Computed values

1. monoclinic ZrO₂ (space group P2₁/c), Cl replacing O next to a vacancy on the O sublattice, charge -2, spin 1/2, on the O site with 4 Zr at a mean 2.21 Å and the O site with 3 Zr at a mean 2.09 Å, about C1 symmetry, nucleus: Zr with 6 O at 2.10 to 2.30 Å, with the most spin: DD-PBE0 on HSE06 geometries (remark: not checked against measurements) CQ(⁹¹Zr) -30.8 MHz